Calculated properties

Os solute in RuAl (Pm3̄m) (rich limits set by the pure elements or spontaneous vacancies, ignoring other compounds) was studied in RPBE on r2SCAN geometries (remark: the same calculation in r2SCAN missed its lab check), where its equilibrium activation energy of diffusion by Ru vacancies, from its most stable site (Ru-rich) equals 4.01 eV and its equilibrium activation energy of diffusion by Ru vacancies, from its most stable site (Al-rich) equals 2.74 eV.